Simulation summary

ordered Ga$_{0.5}$Al$_{0.5}$N, (110) slab, about 10 Å thick ({100} on the underlying cubic axes) by HSE06@PBE => E$_{vac}$ − E$_{VBM}$ 5.09 eV
Sn2PbTe3 (space group C2/m) by DFT-r2SCAN => theoretical band gap 0.44 eV
ordered W$_{0.25}$Mo$_{0.75}$ (010) (space group Immm, no. 71), 6.7 Å film by DFT-PBEsol => work function Φ 4.79 eV
NbWSe$_{4}$ (space group P$\bar{6}$m2, no. 187), neutral $\mathrm{W_{Nb}}$ defect, 24-atom cell by rev-vdW-DF2 => average outward displacement of the defect's nearest neighbors -0.040 Å, largest host-atom relaxation distance 0.081 Å
Ga$_{2}$AlP$_{3}$ (space group Imm2, no. 44) by HSE06@PBE => theoretical maximum gap around the Fermi energy 2.276 eV, theoretical HOMO-LUMO energy gap ΔE$_{HL}$ 2.276 eV
W$_{2}$MoSiGe$_{5}$ (space group C2, no. 5) by DFT-PBEsol => ΔH$_{mix}$ relative to W$_{2}$MoSi$_{6}$ (C222) and W$_{2}$MoGe$_{6}$ (C222) 17.82 meV/atom
RuNiSi$_{4}$ (space group C2/m, no. 12) by MACE-MPA-0 (machine-learned potential) => G$_{VRH}$ 41.43 GPa, Hill-averaged Young's modulus 114.9 GPa, Poisson's ratio from the Hill-averaged bulk and shear moduli 0.387, longitudinal sound speed in the polycrystalline material 6.484 km/s, shear sound speed (polycrystalline) 2.785 km/s, Debye temperature from elastic constants 387.9 K
LiCrPBr (11$\bar{2}$0) (space group P3m1, no. 156), 7.0 Å film by DFT-r2SCAN (remark: doubtful: it includes the strain energy of another functional's geometry) => surface energy per unit area 0.67 J/m^2
TaMn$_{2}$ (10$\bar{1}$0) (space group P6$_{3}$/mmc, no. 194), 12.3 Å film by PET-OMat-S (machine-learned potential) => surface energy per unit area 2.93 J/m^2
YCuAs$_{2}$ (space group P4/nmm, no. 129) by DFT-PBE => DOS within ~0.2 eV of E$_{F}$ 0.239 states/eV per atom
YNbO$_{4}$ (100) (space group P2$_{1}$, no. 4), 10.2 Å film by MACE-MPA-0 (machine-learned potential) => surface energy per unit area 0.85 J/m^2
CdAl4O7 (space group C2/c), Hg substituting for Al (site 2 of 2), 12.5% Hg by DFT-r2SCAN => a 13.04 Å, lattice constant b 9.097 Å, c 5.385 Å, ⟨d$_{NN}$⟩ (dopant site, 4-fold coordination) 2.203 Å, lattice volume change on a per-atom basis 4.139 %